Simulation summary

- MoO3 (space group P-1): DFT (r2SCAN) mean Bader basin volume (Mo) 9.0 Å³, mean Bader basin volume (O) 14.6 Å³